Calculated properties

When Co(CH2CHCH2)(CO)* → Co(CH2CHCH2)* + CO* on Co/Si-terminated CoSi2(110) is calculated with harmonic transition-state theory on optB88-vdW//rev-vdW-DF2 (remark: the same calculation in rev-vdW-DF2 missed its lab check on barriers), the log10 of the forward rate constant in s⁻¹ (200 °C) is 10.6, the log10 of the forward rate constant in s⁻¹ (300 °C) is 11.0, the log10 of the forward rate constant in s⁻¹ (400 °C) is 11.3 and the log10 of the backward rate constant in s⁻¹ (300 °C, per site at unit coverages) is 1.6.
We ran harmonic transition-state theory on RPBE//rev-vdW-DF2 on HCOOH* → CHOH* + O* on acac-precovered Ir(111) (1.9 acac/nm²) (1.61 nm² cell, acac: acetylacetonate) and found that its log10 of the forward rate constant in s⁻¹ (200 °C) is 0.3, its log10 of the forward rate constant in s⁻¹ (300 °C) is 2.2, its log10 of the forward rate constant in s⁻¹ (400 °C) is 3.6 and its log10 of the backward rate constant in s⁻¹ (300 °C, per site at unit coverages) is 6.3.